{"compound": "Ag₄TiMg₃", "space_group": "P4/mmm, tetragonal", "method": "WC", "mean density of states in a window of roughly ±0.2 eV centred on E_F [states/eV per atom]": 0.629}
{"compound": "HfN", "space_group": "P6̄2m, hexagonal", "experimental value": "HfN (Fm-3m): formation enthalpy = -369.3 kJ/mol, or -1.914 eV/atom (298 K)", "method": "RPA@PBEsol", "remark": "doubtful: it includes the strain energy of another functional's geometry", "ΔE_f [eV/atom]": -1.46}